First-principles data

At the r²SCAN level, tI32-BaGe3 shows a formation enthalpy of -0.33 eV per atom.
According to GGA-PBEsol, a (100)-oriented MoZrO4 surface in Cmmm, No. 65 (13.4 Å thick layer) has a net spin moment of 0.33 Bohr magnetons per atom.
According to GGA-PBEsol, Mn3CrHf2 in R-3m, No. 166 has a net spin moment of 0.30 Bohr magnetons per atom.
According to HISS, a (100)-oriented Pb5SSe2Te2 surface in I4mm, No. 107 (9.3 Å thick layer) has a VBM depth below vacuum of 4.88 eV.
At the PET-OMat-S (machine-learned potential) level, RbSc5Te4Se4 in Cm shows a polycrystalline transverse sound velocity of 1.970 km s⁻¹ and an elastic Debye temperature θ_D of 211.7 K.
At the GGA-PBEsol level, a (10-10)-oriented PtCo4Ir surface in P-3m1, No. 164 (11.3 Å thick layer) shows a surface energy γ of 2.62 J/m^2.
At the optB88-vdW level, a (100)-oriented AgSr8 surface in I4/mmm, No. 139 (13.7 Å thick layer) shows a vacuum work function of 2.57 eV.
According to DFT-LDA, the (311) surface of VMo in Fd-3m (11.0 Å film) has a vacuum work function of 4.02 eV.
At the r2SCAN+D3(BJ) level, a sheet of Hf5S7Se3 in Cm (2 layers) shows a cleavage energy E_cl of 0.35 J/m^2.
According to r2SCAN+SOC, a (10-10)-oriented Zn3CuAu2Sc3 surface in P-62m, No. 189 (18.2 Å thick layer) has a DOS near E_F (about ±0.2 eV) of 0.671 states/eV per atom.
At the mBEEF level, andalusite (Al2SiO5) (remark: doubtful: it includes the strain energy of another functional's geometry) shows a formation enthalpy of -3.26 eV per atom. Measurements on it find a formation enthalpy of -2587.5 kJ/mol (andalusite, 298.15 K).
According to r²SCAN, Ba3PtAs4 in C2/m has a lattice parameter a of 7.780 Å, a lattice constant b of 16.20 Å and a c-axis length of 5.133 Å.